First-principles data

| Crystal | System | Theory | Remark | Result |
|---|---|---|---|---|
| gaseous GaF2Br | name: bromodifluorogallium | PBE0-D3(BJ)//ωB97X-D3(BJ) | - | ionisation energy (vertical) 11.85 eV |
| gaseous SiMe(NC4H8) | name: methyl(pyrrolidino)silicon | r2SCAN-D4//ωB97X-D3(BJ) | not checked against measurements | ionisation energy (vertical) 7.57 eV; adiabatic ionization energy (AIE) 7.17 eV |